First-principles data

r²SCAN run on N on O's site in a stack of amorphous SiO2 between Ru(0001) electrodes with 1.1 more O per nm², 1.2 Å from the electrode's outer plane at interface 1, at a site bonded to 1 Ru + 1 Si, 10.5×10¹³ per cm² (remark: one site in one model; the defect moves or rebonds away from this site; not checked against measurements) finished: formation energy at the electrode's Fermi level (against N2 molecules and O2 molecules) = 2.08 eV
LAK run on O vacancy in a stack of amorphous HfO2 and amorphous SiO2 between TiN(001) electrodes with 1.7 more O per nm², 9.1 Å from the electrode's outer plane at interface 1 (with the amorphous HfO2) and 3.2 Å from the boundary between the oxides, in the amorphous HfO2, at a site bonded to 4 Hf, 8.6×10¹³ per cm² (remark: one site in one model; includes a wider rearrangement of the stack; not checked against measurements) finished: formation energy at the electrode's Fermi level (against O2 molecules) = 5.38 eV, scavenging energy to move this site's O into the electrode (negative if favourable) (between the electrode's inner atoms) = 7.11 eV, scavenging energy to move this site's O into the electrode (negative if favourable) (in a vacancy of N that the electrode already has) = 0.89 eV, energy to move this site's O to the nearer interface (negative if favourable) = 0.37 eV
r²SCAN run on La-for-Hf substitution in the TiN(001)/a-HfO2/TiN(001) stack (excess O: 5.2 nm⁻²), 9.5 Å from the electrode's outer plane at interface 2, in the amorphous HfO2, at a site bonded to 7 O, 8.6×10¹³ per cm² (remark: one site in one model; includes a wider rearrangement of the stack; not checked against measurements) finished: formation energy at the electrode's Fermi level (against double hcp La and hcp Hf) = 0.73 eV
LAK run on V_O in TiN(001)/a-Al2O3/TiN(001) with 5.2 additional O/nm², 7.6 Å from the electrode's outer plane at interface 1, in the amorphous Al2O3, at a site bonded to 3 Al, 8.6×10¹³ per cm² (remark: one site in one model; includes another atom's leaving its site; includes a wider rearrangement of the stack; a lone defect's would differ; not checked against measurements) finished: formation energy at the electrode's Fermi level (against O2 molecules) = 3.99 eV, scavenging energy to move this site's O into the electrode (negative if favourable) (between the electrode's inner atoms) = 5.69 eV, scavenging energy to move this site's O into the electrode (negative if favourable) (in a vacancy of N that the electrode already has) = -0.75 eV, energy to move this site's O to the nearer interface (negative if favourable) = 1.38 eV
HSE06 run on O_N in an amorphous-HfO2 stack with TaN(001) electrodes on both sides, 4.5 Å inside the electrode from interface 1, at a site bonded to 6 Ta, 8.0×10¹³ per cm² (remark: one site in one model; not checked against measurements) finished: formation energy at the electrode's Fermi level (against O2 molecules and N2 molecules) = -0.72 eV
r²SCAN run on O vacancy in a TaN(001)/amorphous Al2O3/TaN(001) stack, 5.2 Å from the electrode's outer plane at interface 1, in the amorphous Al2O3, at a site bonded to 3 Al, 8.0×10¹³ per cm² (remark: one site in one model; includes a wider rearrangement of the stack; not checked against measurements) finished: formation energy at the electrode's Fermi level (against O2 molecules) = 5.45 eV, energy to move this site's O to the nearer interface (negative if favourable) = 0.11 eV
LAK run on N on O's site in a stack of amorphous HfO2 between W(110) electrodes with 6.2 more O per nm², 9.4 Å from the electrode's outer plane at interface 1, in the amorphous HfO2, at a site bonded to 4 Hf, 8.8×10¹³ per cm² (remark: one site in one model; includes a wider rearrangement of the stack; not checked against measurements) finished: formation energy at the electrode's Fermi level (against N2 molecules and O2 molecules) = 2.69 eV
PBEsol run on C substituting for O in amorphous Al2O3 sandwiched between Mo(110) electrodes, in the electrode's outer plane at interface 1, at a site bonded to 1 Al + 3 Mo, 8.9×10¹³ per cm² (remark: one site in one model; the defect moves or rebonds away from this site; not checked against measurements) finished: formation energy at the electrode's Fermi level (against graphite and O2 molecules) = 4.33 eV
PBEsol run on interstitial O in a stack of monoclinic ZrO2(010) between TiN(001) electrodes with 5.5 more O per nm², 1.8 Å from the electrode's outer plane at interface 2, 9.2×10¹³ per cm² (remark: one site in one model; the defect moves or rebonds away from this site; includes a wider rearrangement of the stack; not checked against measurements) finished: formation energy at the electrode's Fermi level (against O2 molecules) = -1.53 eV
r²SCAN run on fluorine substituted for oxygen in a stack of orthorhombic Hf0.5Zr0.5O2 sandwiched between tungsten (001) electrodes, 2.1 Å from the electrode's outer plane at interface 1, at a site bonded to 2 Hf + 1 W, 7.5×10¹³ per cm² (remark: one site in one model; not checked against measurements) finished: formation energy at the electrode's Fermi level (against F2 molecules and O2 molecules) = 0.53 eV
r²SCAN run on oxygen vacancy in a stack of (010)-oriented monoclinic HfO2 between two Pt(111) electrodes, 6.3 Å from the electrode's outer plane at interface 2, in the monoclinic HfO2, at a site bonded to 3 Hf, 9.4×10¹³ per cm² (remark: one site in one model; includes a wider rearrangement of the stack; a lone defect's would differ; not checked against measurements) finished: formation energy at the electrode's Fermi level (against O2 molecules) = 5.03 eV, scavenging energy to move this site's O into the electrode (negative if favourable) (between the electrode's inner atoms) = 6.12 eV, energy to move this site's O to the nearer interface (negative if favourable) = 2.30 eV
PBEsol run on interstitial B in a stack of orthorhombic Hf0.5Zr0.5O2 between TiN(111) electrodes with 5.6 more O per nm², 1.6 Å from the electrode's outer plane at interface 1, 6.3×10¹³ per cm² (remark: one site in one model; the defect moves or rebonds away from this site; not checked against measurements) finished: formation energy at the electrode's Fermi level (against α-rhombohedral B) = 1.04 eV
HSE06 run on Al substituting for Hf in amorphous HfO2 sandwiched between Ru(0001) electrodes, 8.5 Å from the electrode's outer plane at interface 1, in the amorphous HfO2, at a site bonded to 7 O, 10.5×10¹³ per cm² (remark: one site in one model; the defect moves or rebonds away from this site; includes a wider rearrangement of the stack; run without spin; a hybrid's energy for a metal is a doubtful reference; not checked against measurements) finished: formation energy at the electrode's Fermi level (against fcc Al and hcp Hf) = 1.44 eV
PBEsol run on O interstitial in a TaC(001)/monoclinic HfO2(001)/TaC(001) stack, 2.6 Å from the electrode's outer plane at interface 1, 7.5×10¹³ per cm² (remark: one site in one model; the defect moves or rebonds away from this site; includes a wider rearrangement of the stack; not checked against measurements) finished: formation energy at the electrode's Fermi level (against O2 molecules) = -3.64 eV
r²SCAN run on interstitial oxygen in a stack of amorphous Al2O3 sandwiched between W(110) electrodes, 2.2 Å from the electrode's outer plane at interface 1, 8.8×10¹³ per cm² (remark: one site in one model; includes a wider rearrangement of the stack; not checked against measurements) finished: formation energy at the electrode's Fermi level (against O2 molecules) = -5.01 eV
r²SCAN run on Al-for-Si substitution in the TaN(001)/a-SiO2/TaN(001) stack (excess O: 4.0 nm⁻²), 2.4 Å from the electrode's outer plane at interface 1, at a site bonded to 4 O, 8.0×10¹³ per cm² (remark: one site in one model; the defect moves or rebonds away from this site; includes another atom's leaving its site; not checked against measurements) finished: formation energy at the electrode's Fermi level (against fcc Al and Si) = -1.15 eV
PBEsol run on N_O in the TiN(001)/a-Ta2O5/TiN(001) stack with 5.2 excess O per nm², 2.0 Å from the electrode's outer plane at interface 1, at a site bonded to 1 Ta + 1 Ti, 8.6×10¹³ per cm² (remark: one site in one model; not checked against measurements) finished: formation energy at the electrode's Fermi level (against N2 molecules and O2 molecules) = 3.70 eV
LAK run on H_i in a stack of amorphous SiO2 between Mo(110) electrodes at 1.8 excess O per square nanometre, 7.1 Å from the electrode's outer plane at interface 1, in the amorphous SiO2, 8.9×10¹³ per cm² (remark: one site in one model; includes a wider rearrangement of the stack; only one void was searched; not checked against measurements) finished: formation energy at the electrode's Fermi level (against H2 molecules) = 0.82 eV
HSE06 run on interstitial O in a stack of amorphous SiO2 between TiN(001) electrodes with 1.7 more O per nm², 2.0 Å from the electrode's outer plane at interface 1, 8.6×10¹³ per cm² (remark: one site in one model; not checked against measurements) finished: formation energy at the electrode's Fermi level (against O2 molecules) = -3.89 eV
r²SCAN run on O vacancy in a Ti3AlC(001)/amorphous HfO2/Ti3AlC(001) stack, 3.8 Å from the electrode's outer plane at interface 1, in the amorphous HfO2, at a site bonded to 4 Hf, 7.2×10¹³ per cm² (remark: one site in one model; not checked against measurements) finished: formation energy at the electrode's Fermi level (against O2 molecules) = 6.50 eV, scavenging energy to move this site's O into the electrode (negative if favourable) (between the electrode's inner atoms) = 2.14 eV, scavenging energy to move this site's O into the electrode (negative if favourable) (in a vacancy of C that the electrode already has) = 0.64 eV, energy to move this site's O to the nearer interface (negative if favourable) = 1.58 eV
LAK run on Mo(110)/monoclinic HfO2(010)/Mo(110) heterostructure with 5.6 added O atoms per nm² and Nb replacing one Hf atom, 3.2 Å from the electrode's outer plane at interface 1, in the monoclinic HfO2, at a site bonded to 7 O, 9.4×10¹³ per cm² (remark: one site in one model; not checked against measurements) finished: formation energy at the electrode's Fermi level (against bcc Nb and hcp Hf) = 2.70 eV
PBEsol run on interstitial oxygen in a stack of amorphous Al2O3 sandwiched between Pt(111) electrodes, 1.5 Å from the electrode's outer plane at interface 2, 9.9×10¹³ per cm² (remark: one site in one model; includes a wider rearrangement of the stack; not checked against measurements) finished: formation energy at the electrode's Fermi level (against O2 molecules) = -1.24 eV
PBEsol run on W vacancy in a stack of amorphous SiO2 between W(110) electrodes with 1.8 more O per nm², in the electrode's outer plane at interface 1, at a site bonded to 2 O + 8 W, 8.8×10¹³ per cm² (remark: one site in one model; not checked against measurements) finished: formation energy at the electrode's Fermi level (against bcc W) = 1.38 eV